Computed values

When the (112̄0) surface of ordered Mg₀.₅Zn₀.₅O [P3m1] (9.8-Å-thick slab) is calculated with r2SCAN, the mean distance to the nearest neighbour is 1.928 Å, the distance between the film's outermost nuclei is 8.211 Å and the shortest distance between two atoms is 1.871 Å.
We ran PBEsol on a slab cut parallel to the (110) plane of SrCaPBr (thickness ≈ 9 Å, indices referred to the ordered cell, Zn substituted for the outermost Ca) and found that its mean distance to the nearest neighbour is 2.925 Å, its height between the outermost atoms is 6.353 Å and its distance from a replaced site to the nearest atom of the rest of the film is 2.928 Å.
We ran PBE on a slab cut parallel to the (110) plane of ScRu (about 9 Å thick, with aluminum in place of the outermost scandium) and found that its mean distance to the nearest neighbour is 2.639 Å, its height between the outermost atoms is 6.603 Å and its distance from a replaced site to the nearest atom of the rest of the film is 2.602 Å.
We ran PBE+D3(BJ) on a 2D sheet of ZnBi₂Se₄ [R3̄m] (2L) and found that its mean distance to the nearest neighbour is 2.777 Å, its height between the outermost atoms is 22.53 Å and its mean spacing of the layers is 12.55 Å.
We ran PBEsol on the (010) surface of In₃Al₂NAs₄ [R3m] (4.0-Å-thick slab) and found that its mean distance to the nearest neighbour is 2.342 Å, its distance between the film's outermost nuclei is 3.000 Å and its shortest distance between two atoms is 2.064 Å.
When the (112̄0) surface of GaBP₂ [P3m1] (5.3-Å-thick slab) is calculated with PBE, the mean distance to the nearest neighbour is 2.038 Å, the distance between the film's outermost nuclei is 4.088 Å and the shortest distance between two atoms is 1.901 Å.
We ran r2SCAN on the (010) surface of In₃Al₂P₂As₃ [Cm] (8.3-Å-thick slab) and found that its mean distance to the nearest neighbour is 2.433 Å, its distance between the film's outermost nuclei is 6.954 Å and its shortest distance between two atoms is 2.317 Å.
We ran PBE on the (110) surface of PdNiGeSi [Pmm2] (7.1-Å-thick slab) and found that its mean distance to the nearest neighbour is 2.391 Å, its distance between the film's outermost nuclei is 5.052 Å and its shortest distance between two atoms is 2.302 Å.
We ran PBEsol on the (100) surface of ordered W₀.₅Mo₀.₅ [Cmmm] (11.0-Å-thick slab) and found that its mean distance to the nearest neighbour is 2.663 Å, its distance between the film's outermost nuclei is 9.137 Å and its shortest distance between two atoms is 2.616 Å.
When the (100) surface of HfSnS₄ [P2₁] (12.4-Å-thick slab) is calculated with PBEsol, the mean distance to the nearest neighbour is 2.446 Å, the distance between the film's outermost nuclei is 11.98 Å and the shortest distance between two atoms is 2.404 Å.
When the (0001) surface of alpha-quartz SiO₂ [P3₁21] (7.3-Å-thick slab) is calculated with PBE, the mean distance to the nearest neighbour is 1.590 Å, the distance between the film's outermost nuclei is 6.642 Å and the shortest distance between two atoms is 1.523 Å.
When the (001) surface of fcc Co (5.2-Å-thick slab) is calculated with PBEsol, the mean distance to the nearest neighbour is 2.423 Å, the distance between the film's outermost nuclei is 3.382 Å and the shortest distance between two atoms is 2.423 Å.
When the (11-20) surface of wurtzite ZnSe [P63mc] (6.0 Å film) is calculated with PBEsol, the mean distance to the nearest neighbour is 2.387 Å, the distance between the film's outermost nuclei is 4.263 Å and the shortest distance between two atoms is 2.364 Å.
We ran PBE on the (100) surface of NiCuAl [Imm2] (4.1-Å-thick slab) and found that its mean distance to the nearest neighbour is 2.485 Å, its distance between the film's outermost nuclei is 2.775 Å and its shortest distance between two atoms is 2.447 Å.
We ran PBE on a slab cut parallel to the (112̄0) plane of MoC (about 7 Å thick, with germanium in place of the outermost carbon) and found that its mean distance to the nearest neighbour is 2.270 Å, its height between the outermost atoms is 7.363 Å and its distance from a replaced site to the nearest atom of the rest of the film is 2.720 Å.
When a 2D sheet of ordered SnS₁.₂₅Te₀.₇₅ is calculated with PBE, the mean distance to the nearest neighbour is 2.687 Å, the height between the outermost atoms is 3.910 Å, the lattice constant a is 3.777 Å, the lattice constant b is 13.49 Å and the mean distance from Te to its 3 nearest neighbours is 2.941 Å.
When the (010) surface of ordered NiGe₀.₅Si₀.₅ [P2₁/m] (10.1-Å-thick slab) is calculated with PBEsol, the mean distance to the nearest neighbour is 2.271 Å, the distance between the film's outermost nuclei is 8.582 Å and the shortest distance between two atoms is 2.221 Å.
When the (100) surface of LaTaO₄ [I4̄m2] (8.0-Å-thick slab) is calculated with PBEsol, the mean distance to the nearest neighbour is 1.991 Å, the distance between the film's outermost nuclei is 6.931 Å and the shortest distance between two atoms is 1.816 Å.
We ran PBEsol on a slab cut parallel to the (110) plane of FeRh (about 8 Å thick, with magnesium in place of the outermost iron) and found that its mean distance to the nearest neighbour is 2.505 Å, its height between the outermost atoms is 6.955 Å and its distance from a replaced site to the nearest atom of the rest of the film is 2.621 Å.
When the (010) surface of Fe5Ni [Cmmm] (5.9 Å film) is calculated with PBEsol, the mean distance to the nearest neighbour is 2.405 Å, the distance between the film's outermost nuclei is 3.986 Å and the shortest distance between two atoms is 2.357 Å.
When the (101̄0) surface of ordered Ga₀.₅Al₀.₅ [R3̄m] (8.4-Å-thick slab) is calculated with PBE, the mean distance to the nearest neighbour is 2.793 Å, the distance between the film's outermost nuclei is 7.527 Å and the shortest distance between two atoms is 2.757 Å.
When the (110) surface of CoCuAl [F4̄3m] (5.8-Å-thick slab) is calculated with PBEsol (remark: doubtful), the mean distance to the nearest neighbour is 2.333 Å, the distance between the film's outermost nuclei is 4.560 Å and the shortest distance between two atoms is 2.240 Å.
We ran PBEsol on the (101̄0) surface of rhombohedral Ni₃C (3.9-Å-thick slab) and found that its mean distance to the nearest neighbour is 1.800 Å, its distance between the film's outermost nuclei is 2.640 Å and its shortest distance between two atoms is 1.770 Å.
When a 2D sheet of GeBiSbTe₄ [P2₁/m] (2L) is calculated with rev-vdW-DF2, the mean distance to the nearest neighbour is 2.988 Å, the height between the outermost atoms is 24.77 Å and the mean spacing of the layers is 13.79 Å.
When a slab cut parallel to the (101̄0) plane of WN (about 8 Å thick, with gallium in place of the outermost tungsten) is calculated with PBE, the mean distance to the nearest neighbour is 1.946 Å, the height between the outermost atoms is 6.868 Å and the distance from a replaced site to the nearest atom of the rest of the film is 1.925 Å.
We ran PBEsol on the (110) surface of rock-salt ZrN [Fm3̄m] (14.5-Å-thick slab) and found that its mean distance to the nearest neighbour is 2.218 Å, its distance between the film's outermost nuclei is 12.69 Å and its shortest distance between two atoms is 2.146 Å.
When the (110) surface of LiRuIn₂ [Fm3̄m] (6.8-Å-thick slab) is calculated with PBEsol, the mean distance to the nearest neighbour is 2.745 Å, the distance between the film's outermost nuclei is 4.780 Å and the shortest distance between two atoms is 2.691 Å.
When the (100) surface of TiSe [Pnma] (9.6-Å-thick slab) is calculated with PBEsol, the mean distance to the nearest neighbour is 2.492 Å, the distance between the film's outermost nuclei is 9.833 Å and the shortest distance between two atoms is 2.454 Å.
We ran PBEsol on the (11-20) surface of PdGa2Al2Ge [R3m] (6.4 Å film) and found that its mean distance to the nearest neighbour is 2.536 Å, its distance between the film's outermost nuclei is 4.848 Å and its shortest distance between two atoms is 2.485 Å.
When the (110) surface of Lu2Si2O7 [C2/m] (10.7 Å film) is calculated with PBE, the mean distance to the nearest neighbour is 1.742 Å, the distance between the film's outermost nuclei is 9.627 Å and the shortest distance between two atoms is 1.628 Å.
We ran PBEsol on the (001) surface of ScTaO₄ [C2/m] (19.5-Å-thick slab) and found that its mean distance to the nearest neighbour is 1.932 Å, its distance between the film's outermost nuclei is 17.86 Å and its shortest distance between two atoms is 1.816 Å.
When the (010) surface of Ba₂LaNbO₆ [C2/m] (9.1-Å-thick slab) is calculated with PBEsol, the mean distance to the nearest neighbour is 2.149 Å, the distance between the film's outermost nuclei is 8.522 Å and the shortest distance between two atoms is 1.853 Å.